Q: What does r2SCAN give for monoclinic Sc6SbP2Se3 (space group C2/m, no. 12)?
A: The position of the reflectivity dip is 700 nm and the reflectivity at the dip wavelength is 29 %.

Q: What does HSE06 give for Ag2O(SeO4) (space group Pnnm)?
A: The largest absolute integrated magnetization in any O atomic sphere is 0.37 μ_B and the largest absolute integrated magnetization in any Ag atomic sphere is 0.28 μ_B.

Q: What does r2SCAN give for AgAu5Zn3 (space group P63/mcm)?
A: The average Ag Bader charge is 0.10 e, the average Au Bader charge is -0.41 e and the average Zn Bader charge is 0.64 e.

Q: What does r2SCAN+rVV10 give for monoclinic LiAgBr3 (space group Cc, no. 9)?
A: The imaginary dielectric function ε2 (interband only) at 0.5 eV is 18, the imaginary dielectric function ε2 (interband only) at 0.75 eV is 7.9, the imaginary dielectric function ε2 (interband only) at 1 eV is 5.5, the imaginary dielectric function ε2 (interband only) at 1.25 eV is 4.8, the imaginary dielectric function ε2 (interband only) at 1.5 eV is 4.7 and the imaginary dielectric function ε2 (interband only) at 2 eV is 3.3.

Q: What does r2SCAN+U give for hexagonal Tl5Pu3O12 (space group P-62m, no. 189)?
A: The local magnetic moment on Pu is 1.69 μ_B.

Task: estimate the r2SCAN result for tetragonal Mg9In2Ga (space group P4/mmm, no. 123).
Answer: average volume per atom 22 Å³ per atom

Q: What does r2SCAN give for orthorhombic NdYS3 (space group Pnma, no. 62)?
A: The conduction-band effective mass is 0.41 m_e.

Task: estimate the r2SCAN result for monoclinic CrNiRu (space group P21/m, no. 11).
Answer: maximum spin moment within an atomic sphere 2.14 μ_B

Task: estimate the r2SCAN+rVV10 result for orthorhombic Ba2Rh3Bi5 (space group Ibam, no. 72).
Answer: ωp 2.32 eV, root-mean-square Fermi velocity 3.57 ×10⁵ m/s, λ × ρ0 34.6 ×10⁻¹⁶ Ω m², minimum plasma frequency 2.02 eV, largest principal plasma frequency 2.52 eV and figure of merit ρλ along the optimal transport axis 30.8 ×10⁻¹⁶ Ω m²

Q: What does r2SCAN give for tetragonal Au2Ga2Bi (space group I4/mmm, no. 139)?
A: The electric field gradient Vzz at Ga is -0.85 ×10²¹ V/m², the asymmetry parameter η of the Ga EFG tensor is 0.00, the unsigned quadrupole coupling constant (QCC) of Ga is 3.52 MHz, the max. NQR freq. (Ga) is 1.76 MHz, the electric field gradient Vzz at Bi is -23.7 ×10²¹ V/m² and the asymmetry parameter η of the Bi EFG tensor is 0.00.

Task: estimate the r2SCAN result for orthorhombic SrAg3F6 (space group Cmmm, no. 65).
Answer: electron effective mass me* along the a direction 11 m_e and electron effective mass along the b axis 18 m_e

Task: estimate the r2SCAN+U+rVV10 shifted to the HSE06 gap result for monoclinic Fe3Cl8 (space group C2/m, no. 12).
Answer: long-wavelength refractive index 1.93, ion-clamped dielectric constant 3.71, index of refraction at 589 nm 2.06, long-wavelength Δn 0.183, birefringence at 589 nm 0.299 and E_onset (direct absorption, α = 1/μm) 2.63 eV

Task: estimate the r2SCAN result for cubic TaCoNi4 (space group F-43m, no. 216).
Answer: position of the reflectivity dip 460 nm and reflectivity at the dip wavelength 52 %

Task: estimate the HSE06 result for orthorhombic Rb2CuAs (space group Cmcm, no. 63).
Answer: calculated direct gap Eg^dir 1.80 eV and calculated band gap in the presence of spin-orbit coupling 1.80 eV

Q: What does r2SCAN give for monoclinic Sr2CaRuO6 (space group P21/c, no. 14)?
A: The local magnetic moment on Ru is 1.09 μ_B.

Task: estimate the r2SCAN result for tetragonal Ba3CoN2F (space group P4/mmm, no. 123).
Answer: average Ba Bader charge 1.33 e, average Co Bader charge 0.23 e, average N Bader charge -1.66 e and average F Bader charge -0.88 e

Task: estimate the r2SCAN+rVV10 result for Ag2CdI2Br2 (space group Pmn21).
Answer: average volume per atom 34 Å³ per atom

Task: estimate the r2SCAN result for tetragonal Y2AuZn7 (space group P-4m2, no. 115).
Answer: average volume per atom 18 Å³ per atom

Q: What does r2SCAN give for TaMo3 (space group Immm)?
A: The Ta 5d partial density of states at the Fermi level per eV per Ta atom is 0.31 and the Mo 4d partial density of states at the Fermi level per eV per Mo atom is 0.36.

Task: estimate the r2SCAN+rVV10 result for tetragonal Tl2TcBr5Cl (space group I4mm, no. 107).
Answer: conduction-band effective mass 1.40 m_e

Q: What does HSE06 give for rhombohedral Rb3CrBr6 (space group R-3c, no. 167)?
A: The calculated direct gap Eg^dir is 3.21 eV.

Q: What does r2SCAN give for tetragonal SrEuCu2Se2F2 (space group P4mm, no. 99)?
A: The average volume per atom is 18 Å³ per atom.

Task: estimate the r2SCAN result for Y2IrInC (space group P4/mmm).
Answer: average volume per atom 20 Å³ per atom

Q: What does HSE06 give for trigonal Li2HfN2 (space group P-3m1, no. 164)?
A: The calculated direct gap Eg^dir is 3.86 eV, the calculated band gap in the presence of spin-orbit coupling is 2.89 eV and the calculated spin-orbit-corrected direct band-gap energy is 3.77 eV.